Simulation summary

orthorhombic CsBiUO6 (Imma) by r2SCAN -> U–O nearest-neighbor distance 2.05 Å, Bi–O nearest-neighbor distance 2.08 Å, Cs–O nearest-neighbor distance 3.20 Å
Cm3AsS2 (Immm) by r2SCAN -> shortest Cm–S bond length 2.86 Å, shortest Cm–As bond length 2.87 Å
trigonal TlAgZrCl6 (P-31c) by r2SCAN+rVV10 -> Zr–Cl nearest-neighbor distance 2.48 Å, Ag–Cl nearest-neighbor distance 2.74 Å, Tl–Cl nearest-neighbor distance 3.13 Å
rhombohedral Rb2Np3ZrO12 (R-3m) by r2SCAN -> Np–O nearest-neighbor distance 1.98 Å, Zr–O nearest-neighbor distance 2.09 Å, Rb–O nearest-neighbor distance 3.37 Å
NpHfN2Te (P21/m) by r2SCAN -> Hf–N nearest-neighbor distance 2.08 Å, Np–N nearest-neighbor distance 2.23 Å, Hf–Te nearest-neighbor distance 2.99 Å
tetragonal Li2CuF4 (P4122) by r2SCAN -> Li–F nearest-neighbor distance 1.89 Å, Cu–F nearest-neighbor distance 1.91 Å
rhombohedral Sc4NiRh2Zn (R-3m) by r2SCAN -> Sc–Ni nearest-neighbor distance 2.72 Å, Sc–Rh nearest-neighbor distance 2.74 Å, Sc–Zn nearest-neighbor distance 2.82 Å
Ti6Nb3Zn (P21/m) by r2SCAN -> Ti–Zn nearest-neighbor distance 2.70 Å, Ti–Nb nearest-neighbor distance 2.71 Å, dNN(Ti–Ti) 2.80 Å
tetragonal CaRh2Cu4 (I4/mmm) by r2SCAN -> dNN(Cu–Cu) 2.47 Å, dNN(Rh–Rh) 2.53 Å, Ca–Cu nearest-neighbor distance 2.75 Å
monoclinic Sc5In (Cm) by r2SCAN -> dNN(Sc–Sc) 3.12 Å, Sc–In nearest-neighbor distance 3.13 Å
trigonal CsRbSeO3 (P-3m1) by r2SCAN -> Se–O nearest-neighbor distance 1.70 Å, Rb–O nearest-neighbor distance 2.81 Å, Cs–O nearest-neighbor distance 3.29 Å
monoclinic Ca2Zn2Ga (C2/m) by r2SCAN -> dNN(Zn–Zn) 2.52 Å, Zn–Ga nearest-neighbor distance 2.57 Å, Ca–Zn nearest-neighbor distance 3.07 Å